r2SCAN predicts that monoclinic Ho$_2$Mn$_2$Fe$_2$Si$_2$CN [C2/m] (remark: 4f moments left out) has a maximum magnetic moment on an individual atom of 2.65 μ_B, a J$_s$ of 0.00 T, a magnitude of the spin polarization at the Fermi level of 0.00 % and an energetic preference for ferromagnetism over the lowest-lying alternative ordering of -99 meV per magnetic atom.
r2SCAN predicts that LaGaHf2O6 [Pmc21] has an E$_{form}$ of -3.29 eV per atom.